According to r2SCAN, CaAuOF [R3m, no. 160] has a calculated E_gap of 2.62 eV.
According to r²SCAN+rVV10, diiron trisulfide [Cmc2_1, no. 36] has a V/N of 20.7 A^3/atom.
At the r2SCAN level, In2C [P2/m, no. 10] shows a V/N of 21.3 A^3/atom.
According to r2SCAN, NaMnSe2 [Fd-3m, no. 227] has a net magnetic moment μ of 1.00 Bohr magnetons per atom.
At the r2SCAN level, LaMoN3 [Pna2_1, no. 33] shows a V/N of 13.1 A^3/atom.
According to r2SCAN, MnBe3AlB [R3m, no. 160] has a formation energy per atom of -0.13 eV per atom.
At the r2SCAN level, the (111) surface of Rh2P [Fm-3m] shows an electron work function of 4.69 eV.
According to r²SCAN+DMFT at 600 K with a fixed double counting, paramagnetic, TaMn7Ni8As8 [F-43m, no. 216] (double counting: fixed, kelvin: 600) has a calculated paramagnetic-phase band gap from dynamical mean-field theory of 0.0 eV, a largest long-time local moment (z component, paramagnetic DMFT) of 3.84 μ_B and a maximum instantaneous local moment along a single axis (DMFT) of 3.95 μ_B.
At the r2SCAN level, Sr2Mo2O5 [Pbam] shows a V/N of 15.2 A^3/atom.
According to DD-r²SCANH with spin-orbit coupling, post-aragonite barium carbonate has a smallest vertical gap relative to the band gap E_g, both from DD-r2SCANH of 0.08 eV.
At the HSE06 level, ScBe4C2N [R3m, no. 160] shows a calculated E_gap of 0.77 eV.
According to r²SCAN+rVV10, AlSn2Se5F [P2/m] has a formation energy per atom of -1.02 eV per atom.
According to r2SCAN, K2ZnP [R-3m] has a K_0 of 15 GPa.
According to r²SCAN+rVV10, HfTiMnNiSi2 [P31m, no. 157] has a V/N of 14.1 A^3/atom.
At the r²SCAN+U level, V4SiO9 [Pc, no. 7] shows a largest atom-resolved magnetic moment of 1.38 μ_B, a saturation magnetic polarisation J_s of 0.00 T and an energy gain of the FM state over the most stable alternative spin configuration of -21 meV per magnetic atom.
Experimentally, BaI2 (Pnma) has a cohesive energy of 237 kcal/mol. Experimentally, BaI2 (orthorhombic, Pnma) has a density of 5.15 g/cm³ (298 K). According to r2SCAN, barium diiodide [Fm-3m, no. 225] has a calculated density of 4.51 g/cm3, a ΔE vs. competing phases of 10 meV/atom and a cohesive energy per atom of 3.60 eV per atom.
At the r2SCAN level, YTi3Mo2Fe12 [P-62m, no. 189] shows a largest atom-resolved magnetic moment of 2.66 μ_B, a saturation magnetic polarisation J_s of 1.20 T and a magnitude of the spin polarization at the Fermi level of 18 %.
According to r²SCAN+U, SrGe2VO6 [C2, no. 5] has a calculated minimum direct band gap of 1.34 eV.
According to r2SCAN, the (0001) Co6Ni6H5 surface [P-3m1, no. 164] has an E_surf of 1.09 J/m².
According to r2SCAN, Cr2MoO7 [Cm] has a K_0 of 142 GPa.
At the r2SCAN level, Cu2Be2O5 [Pm, no. 6] (remark: the magnetic order is undecided) shows a largest atom-resolved magnetic moment of 0.09 μ_B, a saturation magnetic polarisation J_s of 0.02 T, a magnitude of the spin polarization at the Fermi level of 28 % and an energy gain of the FM state over the most stable alternative spin configuration of 1 meV per magnetic atom.
At the r2SCAN level, Zr5GaBi [Pnma, no. 62] shows a calculated density of 7.70 g/cm3, a ΔE vs. competing phases of 100 meV/atom, a cohesive energy per atom of 5.15 eV per atom and a density of states at the Fermi level of 0.61 per eV per atom.
According to DD-r²SCANH, CaFe2O4-type magnesium aluminium oxide has a smallest vertical gap relative to the band gap E_g, both from DD-r2SCANH of 0.00 eV.
At the r²SCAN+rVV10 level, ZrRuF8 [P-1, no. 2] shows a calculated minimum direct band gap of 0.71 eV.